Simulation summary

Q: What does r²SCAN+rVV10 give for InSn2Te (P-3m1)?
A: The calculated density is 5.58 g cm⁻³, the energy relative to the most stable decomposition products is 19 meV atom⁻¹, the cohesive energy is 3.22 eV/atom and the density of states at the Fermi level is 0.00 per eV per atom.

Q: What does DFT-PBEsol give for Cr2TiNb16VO14 (P4/mmm)?
A: The calculated density is 7.52 g cm⁻³, the energy relative to the most stable decomposition products is 60 meV atom⁻¹ and the density of states at the Fermi level is 0.49 per eV per atom.

Q: What does DFT-r2SCAN give for Be$_2$Cu$_2$O$_5$ (No. 5)?
A: The calculated density is 4.81 g cm⁻³, the energy relative to the most stable decomposition products is 76 meV atom⁻¹ and the cohesive energy is 4.88 eV/atom.

Task: estimate the r²SCAN+rVV10 result for Hf$_2$NiGeTe$_5$ (No. 63).
Answer: calculated density 7.66 g cm⁻³, energy relative to the most stable decomposition products 155 meV atom⁻¹ and cohesive energy 4.45 eV/atom